Calculated properties

Calculations on tetragonal LiIn2SbS2 (I-4m2) with r²SCAN yield a density of 4.417 g/cm³, a mean distance to the nearest neighbour of 2.539 Å, a lattice constant a of 4.311 Å, a lattice constant c of 17.09 Å and a mean distance from the Sb site to its 4 nearest neighbours of 2.767 Å.